First-principles data

NiPt₅Sb (space group P4/mmm, #123) by GGA-PBEsol -> heat of formation -0.1 eV per atom
PtSSe (space group Pm, #6), ordered Pm structure with 46% unlike-atom pairs by PET-MAD-S 1.6 (machine-learned potential) (remark: doubtful: it includes the strain energy of another functional's geometry) -> heat of formation -0.5 eV per atom
ScCu4Sb2 (space group P42/mnm) by GGA-PBEsol -> heat of formation -0.2 eV per atom
C4H5N3O5 (space group P-1) by r²SCAN+D3(BJ) -> heat of formation -0.5 eV per atom
BiNbO₆Sn₂ (space group R3, #146) by rev-vdW-DF2 -> heat of formation -1.8 eV per atom
AuAlS2 (space group R3m) by LAK -> heat of formation -0.7 eV per atom
Al₂BN₂P (space group P3m1, #156) by DFT-LDA (remark: doubtful: it includes the strain energy of another functional's geometry) -> heat of formation -1.0 eV per atom
C₁₆H₄₈Ge₄Ga₂P₂ (space group P1̄, #2) by BLYP+D3(BJ) (remark: doubtful: it includes the strain energy of another functional's geometry) -> heat of formation -0.2 eV per atom